BaMgInSn₂ (space group #119) / DFT-r2SCAN / formation energy -0.50 eV atom⁻¹
ordered Sn₀.₂₅Si₀.₁₂₅Ge₀.₆₂₅ (space group #8) / DFT (LDA) / ΔE_mix vs. Cm SnSi₃ and Cm SnGe₃ -0.256 meV atom⁻¹
Mg₃Pd₂AuGa₃ (space group #189) / DFT-PBEsol / V/N 16.6 Å³ per atom
Sc₃RuAg₂ (space group #123) / DFT-PBEsol / lowest optical phonon frequency at Γ (imaginary shown as negative) 77.67 cm^-1